{"formula": "SiC (polytype 4H, P63mc) with 7.6×10²⁰ cm⁻³ of Sb impurities at 1.56% occupancy of the C sublattice", "case": "periodic array of neutral dopants, site beside 4 Si (hexagonal), at the undoped r2SCAN lattice, site symmetry 3m, no spin-orbit coupling", "xc": "TASK on r2SCAN geometries", "remark": "not checked against measurements; another form is close in energy, and other methods may prefer it", "number of free electrons per dopant": 1}
{"formula": "first TS of Si-O cleavage (SiO2 cluster model Si(OH)2F-OSiH3, etchant H3PO4 with H3O⁺, aqueous)", "case": "3 further explicit waters, etchant at 1 mol/L, its parts already together, associative path; at this point: Si-O forms", "xc": "ωB97M-V/SMD//B3LYP-D4", "Si-O Wiberg bond order (bond to the leaving group)": 0.74, "intrinsic atomic orbital charge on the central Si [e]": 1.96, "intrinsic atomic orbital charge on the leaving O [e]": -1.01, "Si-O Wiberg bond order (forming bond)": 0.22}
{"formula": "a free-standing (101) film of 6 cation layers cut from tetragonal (P42/nmc) ZrO2", "case": "indexed on a 3.6 × 3.6 × 5.2 Å cell, 1×2 cell, bare", "xc": "LDA on r2SCAN+rVV10 geometries", "remark": "not checked against measurements", "surface energy (mean of both faces) [J/m2]": 1.39, "energy relative to the bulk monoclinic (P21/c) phase [meV per cation]": 384.3, "energy of the crystal that it was cut from relative to the bulk monoclinic (P21/c) phase [meV per cation]": 54.7, "magnitude of the difference between its faces' vacuum levels [eV]": 0.00}
{"formula": "(0001)-oriented β-Si3N4 with 6.0 NH2 and 6.0 NH surface species per nm²", "case": "band of the N-C stretch of CH3 bonded to N (mixed with the skeletal bend at N bonded to two C and Hf; the highest in wavenumber of 3 such; one mode per cell) at the reacting site after the step N-H* + Hf(NEtMe)4 → N-Hf(NEtMe)3* + HNEtMe, 1.5 nm² cell", "xc": "DFT-PBEsol", "remark": "the product may have lower forms", "mean length of the stretching bonds [Å]": 1.446}